Calculated properties

monoclinic polymorph of Hf0.5Zr0.5O2 (space group P21/c), polar-phase (101) in-plane lattice, ε∥ = -2%, this phase in its lowest-energy epitaxial orientation, single quasirandom Hf16Zr16O64 supercell by r2SCAN+rVV10 (remark: the monoclinic phase is strongly distorted) -> mean Bader charge on Hf atoms 2.73 e, mean Bader charge on Zr atoms 2.69 e, mean Bader charge on O atoms -1.36 e